Calculations on tetragonal Lu$_3$ScIn$_4$ in No. 139 with WC yield a density of states within about 0.4 eV of the Fermi level of 0.789 states/eV per atom.
With GW (G0W0 from r2SCAN), we obtain for In3GaAl2Sb6 in Pmm2 a computed band gap of 1.0 eV.
With GGA-PBEsol, we obtain for monoclinic ordered MgAl$_{1.5}$In$_{0.5}$O$_4$ in No. 8 an electron effective mass of 0.39 m_e.
Calculations on rhombohedral NiB$_4$ in No. 166 (+2% biaxial strain in the (0001) plane, other dimensions held) with HSE yield a computed band gap of 0.0 eV.
Calculations on orthorhombic Zn$_2$CdTe$_3$ in No. 36 with GGA-PBEsol (remark: doubtful) yield a mean electronic relative permittivity of 8.759 and a long-wavelength refractive index (mean over directions) of 2.960.
With sX-LDA, we obtain for orthorhombic GaAl$_2$PBi$_2$ in No. 44 a computed band gap of 0.0 eV.
Calculations on beta-gold monoselenide (+1.5% uniaxial strain along [001], other dimensions held) with HISS+SOC (remark: doubtful) yield a computed smallest direct gap of 1.863 eV.
Calculations on tetragonal MgZr$_2$Au$_3$ in No. 123 with vdW-DF-cx yield a volume of 18 Å³/atom.
With SevenNet-0 (machine-learned potential), we obtain for Zr2Sn in Cmmm a lowest optical phonon at the zone centre (negative if imaginary) of 64.33 cm⁻¹.
With LDA, we obtain for tetragonal ordered LiMg$_{0.5}$Hg$_{0.5}$As in No. 115 a formation energy of -0.6 eV/atom.
With r²SCAN, we obtain for orthorhombic MgSe$_2$ in No. 58 a lowest optical phonon at the zone centre (negative if imaginary) of 55.38 cm⁻¹, a mean lattice thermal conductivity at 300 K of 7.110 W/(m K) and a mean lattice thermal conductivity at 300 K with a single isotope of each element of 7.474 W/(m K).
With PBEsol+DMFT, we obtain for tetragonal vanadium diantimonide (VSb$_2$) in No. 140 (-1% biaxial strain in the (110) plane) a computed band gap of 0.0 eV.